Calculated properties

At the DD-PBE0 on HSE06 geometries level, the Co_Al defect in wurtzite AlN (charge +1, spin 5/2, about C3v symmetry, nucleus: Al with 4 N at 1.88 to 1.94 Å, 3.1 Å from the atom with the most spin, mean of 3 alike) shows an e²qQ/h of ²⁷Al of 6.42 MHz and an atomic spin population (Voronoi partitioning) of 0.012 electrons.
According to r2SCAN on HSE06 geometries, N on O's site next to Si on Al's site in α-Al2O3 (R-3c) (charge +1, spin 1/2, about C1 symmetry, nucleus: Al with 5 O at 1.86 to 1.97 Å and 1 N at 1.93 Å, 1.93 Å from the atom with the most spin) has an e²qQ/h of ²⁷Al of -3.05 MHz and an atomic spin population (Voronoi partitioning) of -0.001 electrons.